First-principles data

* α-cristobalite SiO₂(101) surface with 4.9 single silanol groups per nm², band of the Si-O stretch of OH bonded to Si (mixed with the bend of OH bonded to Si; motion of the slab's own bonds; the lower in wavenumber of 2 such; one mode per cell) at the reacting site after the step Hf-O-H* + ZrCl4 → Hf-O-ZrCl3* + HCl (earlier: HfCl4 binds at O-H and loses Cl as HCl, then H2O replaces the grafted group's Cl with OH, releasing HCl (three times)), 1.6 nm² cell: GGA-PBEsol (remark: not checked against measurements; the product may have lower forms; rough, from few k-points) infrared intensity (per cell, summed over both in-plane directions) 37 km/mol